Calculated properties

- Cd3F2Br2Cl2 in Fmmm: SevenNet-0 (machine-learned potential) (remark: doubtful: the cell and its end members may not have kept one structure) formation energy referenced to the I4/mmm phases of Cd3F2Br4 and Cd3F2Cl4 -1.071 meV per atom